First-principles data

According to HSE, Si5Ge4Sn in Imm2 (+2.4% uniaxial strain along [001]) has a calculated direct band gap of 0.772 eV, a strain energy of 4.499 meV/atom and a tension-positive uniaxial stress of 2.785 GPa. At the GGA-PBEsol level, TiNb₃W₃Al in R3 (ε = +1.5% along [112̄0], all other strain components zero) shows a calculated band gap of 0.00 eV. At the GGA-PBEsol level, Ti₅TaSb₂ in P4̄m2 (uniaxially strained by +1% along [001]) (remark: doubtful: the average over energy may be far from the value at the Fermi level itself, and can even change the other way) shows a DOS within ~0.2 eV of EF of 1.547 states/eV per atom. According to PET-MAD-S 1.6 (machine-learned potential), Hf₈Zn in I4/mmm (pressure: 2 GPa) has an average volume per atom of 20.8 Å³/atom.